Q: What does HSE06 ΔSCF on r2SCAN geometries give for an In atom (neighbours O at 2.14, 2.14, 2.14, 2.26, 2.33 and 2.45 Å; nearest metal Zn at 3.06 Å; 2.08 Å from the defect) at an O vacancy (charge +2; the missing O was bonded to 2 In and 2 Zn; nearest metals In at 2.1 Å, Zn at 2.4 Å, In at 2.5 Å, Zn at 2.7 Å and Zn at 2.9 Å) in amorphous In-Ga-Zn-O (In:Ga:Zn = 5:1:3) (remark: not checked against measurements; a learned potential made the glass; includes a lasting rearrangement of the glass; without the cell's charged background, about 0.2 eV higher per unit of positive charge)?
A: The In 3d core-level binding energy shift relative to the In average in the defect-free film is 0.29 eV.

Q: What does rev-vdW-DF2 give for the band of the O-H stretch of OH bonded to two Al (the higher in wavenumber of 2 such; 3 modes per cell) at the reacting site before the step Ru(chd)(CO)3 → Ru(chd)(CO)2* + CO (chd = 1,3-cyclohexadiene) on hydroxylated (0001) surface of α-Al2O3 at a bridging OH coverage of 15.3 nm⁻² (1.4 nm² surface cell)?
A: The average length of the stretching bonds is 0.968 angstrom.

Task: estimate the HISS result for Ge on Zn's site in zinc-blende ZnSe (F-43m) (net spin 1 μB at charge +1 and 0 μB at charge 0) (remark: this method missed its lab check).
Answer: charge-state transition level (+/0) referenced to the VBM 1.53 eV and charge-state transition level (+/0) under the CBM 1.34 eV

Q: What does r²SCAN give for an O atom (bonded to 3 Ga; 2.41 Å from the defect) at interstitial H (charge +1; as a hydroxyl; nearest metals Ga at 2.3 Å, Ga at 2.6 Å, Ga at 2.7 Å, Ga at 2.7 Å and Ga at 2.9 Å) in amorphous Ga2O3 (remark: not checked against measurements; a learned potential made the glass; without the cell's charged background, about 0.2 eV higher per unit of positive charge; with the core hole its sign may differ)?
A: The initial-state chemical shift of the O 1s binding energy from its mean in the defect-free film is -0.43 eV and the initial-state oxygen 1s core-electron binding energy minus that of the same atom without the defect is 0.20 eV.

Q: What does r²SCAN give for O at the Σ17 (530)[001] symmetric tilt grain boundary in bcc W (1.14 solute atoms per nm²) (remark: this method missed its lab check)?
A: The segregation energy at the most stable site, relative to the most stable site in bulk W (negative = bound) is -2.97 eV.

Q: What does ωB97X-D3(BJ) give for gaseous Sb(OH)(OiPr)2⁺ (doublet, cation of: hydroxodiisopropoxoantimony)?
A: The net atomic charge of antimony in the Hirshfeld scheme is 0.78 e, the Hirshfeld charge on the OH ligand is -0.11 e, the least positive Hirshfeld charge on one isopropoxo ligand is -0.05 e, the most positive Hirshfeld charge on one isopropoxo ligand is 0.38 e, the net Hirshfeld spin population at the Sb site is 0.01 and the Hirshfeld ρs(OH ligand) is 0.02.

Q: What does r²SCAN give for HfO2 (polar orthorhombic, No. 29) doped with Sc and Mo on 12.5% and 6.25% of the cation sites respectively (zero pressure, single Hf26Sc4Mo2O64 SQS realization, lowest switching path found with all atoms free to move independently, 32 f.u.) (remark: not checked against measurements; the saddle is unconfirmed)?
A: The ferroelectric switching barrier is 35.1 meV per formula unit.

Task: estimate the harmonic transition-state theory on RPBE//rev-vdW-DF2 result for NH* → H* + N* on NH-precovered Mo(321) (14.4 NH/nm²) (supercell area of 1.11 nm²) (remark: the layer rearranges into a higher form than its reference, and a lower one may exist; the search may have missed a lower arrangement of the layer).
Answer: decadic logarithm of the forward rate coefficient in s⁻¹ at 200 °C 4.7, decadic logarithm of the forward rate coefficient in s⁻¹ at 300 °C 6.2, decadic logarithm of the forward rate coefficient in s⁻¹ at 400 °C 7.2 and log10(k_rev/s⁻¹) at 300 °C, per site at unit coverages 0.9

Q: What does r2SCAN-D4/SMD//B3LYP-D4 give for the aqueous oxidation of the Si-Ge bond of Si(GeH3)3-GeH3 (a cluster model of SiGe) by peracetic acid with HF (3 further explicit waters, etchant at 1 mol/L, its parts already together, one-step oxidation) (remark: this method missed its lab check)?
A: The G_rel of the reactant complex (RC) at 25 °C, with the infinitely separated reactants set to zero is 24.2 kJ/mol, the Gibbs free energy of activation from the separated reactants, Si–O and Ge–O forming, Si–Ge and O–O breaking, 3 H transferred, T = 25 °C is 94.9 kJ/mol and the G(product complex) − G(separated reactants) at 25 °C is -370.4 kJ/mol.

Q: What does HSE06 give for the Zr–Li complex (Zr_Si–Li_i) in low quartz (silica) (spin-polarized, total moment 1 μB at charge state 0 and 0 μB at charge state -1) (remark: a lower electronic state was found; such energies were too low in their lab check)?
A: The vertical optical ionization energy, electron to the conduction band, initial charge state -1 is 5.08 eV and the vertical emission energy for radiative hole capture at charge state -1 is 2.74 eV.

Q: What does HSE06-D3//r2SCAN+rVV10 give for N/m-ZrO2(001) (bare surface) (at an adsorbate coverage of 0.93 per square nanometre) (remark: not checked against measurements; distant slab atoms move, so it may depend on the cell's size; the surface is metastable, as it has a lower form; a bond of the surface opens)?
A: The adsorbate binding energy Eb (more negative = stronger binding) is -2.37 eV and the energy of adsorption from half an isolated N2 molecule is 2.53 eV.

Q: What does HSE06 give for a B vacancy (VB) in zincblende boron nitride (spin-polarized, total moment 2 μB at charge state -1 and 1 μB at charge state -2)?
A: The charge-state transition level (-/2-) referenced to the VBM is 2.86 eV and the charge-state transition level (-/2-) under the CBM is 2.93 eV.

Task: estimate the PBEsol ΔSCF on r2SCAN+rVV10 geometries result for a C atom (bonded to 3 H and Al; one of 2 alike) of intact adsorbed AlMe2(OiPr) on bare MgO(100) (coverage 0.71 per nm²) (remark: not checked against measurements).
Answer: ΔBE(C 1s) vs. C bonded to 3 H and Al in AlMe2(OiPr)(g) -1.64 eV

Task: estimate the HISS + transition-state theory with r2SCAN prefactors result for vacant O site in amorphous In–Ga oxide (In:Ga = 2:1) (180-atom supercell, sample 6) (remark: a learned potential made the glass; not checked against measurements; corrected for the glass's own relaxation).
Answer: log10 of the defect diffusivity in cm²/s, charge +2, 100 °C -25.3 and log10 of the defect diffusivity in cm²/s, charge +2, 200 °C -20.1

Q: What does PBEsol on HSE06 geometries give for a Ga-on-P antisite defect (GaP) in cubic gallium phosphide (charge -1, spin 1/2, about Cs symmetry, nucleus: P with 4 Ga at 2.35 to 2.37 Å, 3.97 Å from the atom with the most spin) (remark: the isotropic part lacks core polarization; in a test radical the isotropic part was over 25% off the all-electron value)?
A: The isotropic hfcc a(³¹P) is 30.6 MHz and the axial hyperfine parameter b of phosphorus-31 (with A∥ = a + 2b) is 10.9 MHz.

Task: estimate the r2SCAN with a full core hole result for an O atom (neighbours Ga at 1.84 Å (which has 4 O), Ga at 1.86 Å (4 O), Ga at 1.94 Å (3 O); 3.18 Å from the defect) at an O vacancy (charge 0; the missing O was bonded to 2 Ga and 1 Zn; nearest metals Zn at 1.6 Å, Ga at 1.6 Å, Ga at 2.7 Å, Zn at 3.7 Å and Ga at 3.7 Å) in amorphous GaZnO_x (Ga/Zn = 1/1) (broadening = 1 eV, energy calibrated to expt. ZnO peak) (remark: not checked against measurements; a learned potential made the glass).
Answer: O K-edge XANES peak height (absolute cross section, peak 1 of 3) 1.02 Mb, oxygen K-edge photoabsorption cross section at peak 2 of 3 1.08 Mb and O K-edge XANES intensity at the top of peak 3 of 3 (as a cross section) 0.43 Mb

Q: What does non-spin-polarized r2SCAN+rVV10//rev-vdW-DF2 give for the reaction SiBrI2* → SiBrI* + I* on HfSi(210) (remark: the same calculation in rev-vdW-DF2 missed its lab check; these minima needn't be the lowest)?
A: The forward Eb with the local minimum just ahead of the TS on the path as initial state is 0.070 eV and the reverse barrier from the local minimum just after the transition state is 0.208 eV.

Q: What does ωB97M-V/SMD//B3LYP-D4 with 12 explicit outer waters give for the [Cd(C6H5O7)(OH)(H2O)2]²⁻ anion in water (octahedral, singlet, ligand bound by 1 alcohol OH and 2 carboxyl O, protonated at coordinated alcohol O; ligand, in any protonation state: citrate)?
A: The combined IAO charge of all outer-sphere H2O molecules is -0.60 e.

Task: estimate the G0W0@ωB97X-D3(BJ)//ωB97X-D3(BJ) result for gaseous MnCp(C2Me2)(CO) (name: (2-butyne)(carbonyl)(cyclopentadienyl)manganese) (remark: not checked against measurements; a ground state's spin is unsure).
Answer: IE of occupied level 1, numbered from the top with degenerate levels merged 6.5 eV, IE of occupied level 2, numbered from the top with degenerate levels merged 6.6 eV, IE of occupied level 3, numbered from the top with degenerate levels merged 7.7 eV, IE of occupied level 4, numbered from the top with degenerate levels merged 7.9 eV, IE of occupied level 5, numbered from the top with degenerate levels merged 8.1 eV and IE of occupied level 6, numbered from the top with degenerate levels merged 8.9 eV

Task: estimate the rev-vdW-DF2//r2SCAN+rVV10 result for the etch step (*Ge)2(*GeH)Ge(OH) + H2O(g) + H2O(g) → (*Ge)(*GeH)Ge(OH)2 + *GeH + H2O(g) (H2O breaking the Ge-Ge back bond, with a second H2O as the proton's relay) on Ge(100)-(2×1):H with one H per dimer atom (cell area 1.28 nm²) (remark: not checked against measurements).
Answer: total binding energy of the two coadsorbed reactants relative to the free molecules and surface (negative if bound) -0.92 eV, reaction energy from separated reactants to separated products 0.47 eV, energy of reaction from infinitely separated reactants to surface-bound products prior to desorption 0.01 eV and desorption energy of the gas-phase product 0.46 eV

Task: estimate the TASK result for missing O atom near the interface of a HfO2 film on Ge(001) (0.4 Å into the amorphous HfO2 from interface 1, the upper (001) face of Ge against HfO2, at a site bonded to 2 Ge + 1 Hf) (remark: one site in one model; one charge is only metastable; a nearby site is lower; a lower state of another sort isn't counted; includes a wider rearrangement of the stack; the carrier is trapped on other atoms nearby; a lower structure may be missing; a broken-symmetry spin state; the same calculation in HSE06 missed its lab check).
Answer: thermodynamic transition level ε(+2/+1) relative to the Ge valence band maximum -0.24 eV

Q: What does r2SCAN+rVV10 give for an F atom (bonded to Hf of the surface) of reacted XeF2 (split into Xe (with no bond to the surface) and 2 × F (on Hf)) on non-crystalline HfO2 carrying 6.7 fluorine atoms per nm² of surface (surface concentration Γ = 0.84 nm⁻²) (remark: one small patch, and a learned potential made the glass; the surface is metastable, as it has a lower form; other products may be lower)?
A: The F(adsorbate)-Hf(surface) bond distance is 1.93 angstrom and the height along the surface normal, measured from the adsorbate-free slab's topmost heavy atom is -1.5 angstrom.

Q: What does r2SCAN ΔSCF on r2SCAN+rVV10 geometries give for a surface O atom (bonded to 2 Ta; accepting an H bond from N; 1.9 Å below the adsorbate-free surface's top heavy atom) beside reacted Hf(NMe2)4 (turned into C8H26HfN4 (with H2 from the slab, on O)) on amorphous Ta2O5 bearing 4.7 OH groups per square nanometer (surface concentration Γ = 0.79 nm⁻²) (remark: its lab check passed, but had no case like this; one small patch, and a learned potential made the glass; the surface is metastable, as it has a lower form; other products may be lower)?
A: The O 1s BE (vs. E_vac of the adsorbate-free surface, one-point calibration to experiment) is 535.02 eV, the O 1s chemical shift referenced to the substrate's own O 1s line is -0.21 eV, the O 1s XPS shift due to initial-state effects, measured from the substrate's own peak is -0.21 eV and the final-state term of ΔEB(O 1s) relative to the substrate peak is 0.00 eV.

Q: What does PBEsol give for polar orthorhombic (Pca21) HfO2 with Y on 6.25% of the cation sites and compensating vacancies on 1.56% of the O sites ((111) film at +3% biaxial strain, one quasi-random Hf30Y2O63 cell, uniform polarization reversal through the tetragonal structure) (remark: the same calculation in r2SCAN+rVV10 missed its lab check; the tetragonal structure is no minimum here, so the path may pass by others; real films switch at far lower fields)?
A: The intrinsic coercive field from the maximum slope of the switching path, forward is 14.6 MV/cm and the intrinsic coercive field from max. dE/dP along the path, backward switching is 4.6 MV/cm.

Task: estimate the LAK on r2SCAN geometries result for an O atom (bonded to 3 Ga; 2.50 Å from the defect) at an O vacancy with two H 3.9 and 4.1 Å away (charge 0; as two H on metals; the missing O was bonded to 3 Ga; the metals nearest to the vacant site are Ga at 2.1 Å, Ga at 2.1 Å, Ga at 2.8 Å, Ga at 2.9 Å and Ga at 2.9 Å) in amorphous InGaO_x (In/Ga = 1/5) (remark: such values missed their lab check; a learned potential made the glass; includes a lasting rearrangement of the glass).
Answer: nuclear quadrupole coupling constant C_Q of ¹⁷O 5.19 MHz

Task: estimate the r²SCAN result for interstitial O near the interfaces of Hf0.5Zr0.5O2 on an interfacial SiO2 layer on Si(001) (1.5 Å into the amorphous SiO2 from interface 2, the first interface of SiO2 with Hf0.5Zr0.5O2, bonded to 1 O + 1 Si at charge 0, bonded to 2 Si at charge -2) (remark: one site in one model; the defect moves or rebonds away from this site; not converged with the cell's size; its depth differs with its charge; the same calculation in HSE06 missed its lab check).
Answer: U_eff = E(q+1) + E(q−1) − 2E(q) at q = -1 -0.92 eV

Task: estimate the transition-state theory on ωB97M-V//r2SCAN+rVV10 result for the reaction SiCl4(g) + H* → SiCl3* + HCl(g) (exchange with a surface group; the two bonds swap partners) at a surface Si atom on H-terminated Si(001)-(2×1) (2.36 nm² supercell) (remark: not checked against measurements; another reaction may be faster).
Answer: common logarithm of the barrier-crossing frequency per free site, in s⁻¹, from the gas at 1 Torr and 400 °C -11.4, common logarithm of the barrier-crossing frequency per free site, in s⁻¹, from the gas at 1 Torr and 600 °C -8.1, common logarithm of the barrier-crossing frequency per free site, in s⁻¹, from the gas at 1 Torr and 800 °C -6.0, common logarithm of the barrier-crossing frequency per free site, in s⁻¹, from the gas at 1 Torr and 1000 °C -4.6, log10(k/s⁻¹) from the adsorbed state at 400 °C -3.1 and log10(k/s⁻¹) from the adsorbed state at 600 °C 0.6

Task: estimate the DLPNO-CCSD(T)/CBS//B3LYP-D4 plus ωB97M-V/SMD solvation result for the aqueous cleavage of the Si-C bond of SiF3-CH2OH (a cluster model of a low-k film, as made or after a plasma) by water (associative route in pure H₂O, 3 explicit waters in addition to the reactants) (remark: this method missed its lab check).
Answer: Gibbs free energy of activation ΔG‡ at 25 °C for the greatest climb from the reactants or any previously reached minimum 146.2 kJ/mol and log10 k (Eyring, per bond, k in s⁻¹, 25 °C, pure water) -12.8

Q: What does LAK on r2SCAN geometries give for an O atom (bonded to 1 In, 2 Ga and 1 Zn; 2.37 Å from the defect) at interstitial H (charge -1; as a hydroxyl; nearest metals Ga at 2.3 Å, Ga at 2.5 Å, Ga at 2.5 Å, Ga at 2.6 Å and Ga at 2.7 Å) in amorphous In-Ga-Zn-O (In:Ga:Zn = 1:4:1) (remark: such values missed their lab check; a learned potential made the glass; it may ionize in a larger cell; metals trap two of the electrons, and in HSE06 such forms are almost never as stable as charge +1)?
A: The nuclear quadrupole coupling constant C_Q of ¹⁷O is 3.14 MHz.

Q: What does binary-encounter-Bethe (BEB) theory on G0W0 levels//ωB97X-D3(BJ) give for gaseous LuBr (name: lutetium monobromide) (remark: not checked against measurements)?
A: The peak total electron-impact ionisation cross-section is 9.98 Å² and the electron energy E_max at peak ionization cross section is 58 eV.

Task: estimate the HSE06 result for Sn on Ga's site with added H near the interface of amorphous SiO2 on β-Ga2O3(-201) (2.6 Å into the β-Ga2O3 from interface 1) (remark: one site in one model; shallow levels aren't counted; includes a wider rearrangement of the stack).
Answer: equilibrium charge state for EF at EV of β-Ga2O3 2 e and favoured charge state q at EF = E_CBM of β-Ga2O3 0.00 e

Task: estimate the B3LYP-D4/C-PCM result for the second transition state of the HCl wet etch step cutting the Ge-N bond of GeF3-NHGe(OH)3, a cluster standing in for the oxidised surface of germanium nitride (3 further explicit waters, etchant at 1 mol/L, its parts already together, associative path; at this point: H transfer).
Answer: Ge-N bond distance (bond to the leaving group) 1.885 angstrom and absolute value of the imaginary frequency 828 cm-1